{"compound": "CsRbWS4", "space_group": "P21/m", "method": "r²SCAN+rVV10", "normalized first moment of the occupied S 3p projected density of states about the VBM [eV]": -1.73}